Task: estimate the DD-PBE0 on HSE06 geometries result for Cl on C's site next to Si on C's site in 4H-SiC (P63mc) (4H polytype, charge +2, spin 1/2, on the hexagonal site of C and the quasi-cubic site of C, about Cs symmetry, nucleus: Si with 4 Si at 2.13 to 2.17 Å, part of the defect, 3.41 Å from the atom with the most spin) (remark: the isotropic part lacks core polarization).
Answer: isotropic HFCC of ²⁹Si 1.05 MHz and ²⁹Si dipolar hyperfine coupling T (A∥ = a_iso + 2T) -0.16 MHz

Q: What does DD-PBE0 on HSE06 geometries give for the P_Si-Ti_Si complex in β-Si3N4 (P6_3/m) (charge -2, spin 1/2, about C1 symmetry, nucleus: Si with 4 N at 1.69 to 1.76 Å, 3.02 Å from the atom with the most spin) (remark: the isotropic part lacks core polarization)?
A: The isotropic HFCC of ²⁹Si is -15.7 MHz and the ²⁹Si dipolar hyperfine coupling T (A∥ = a_iso + 2T) is -0.71 MHz.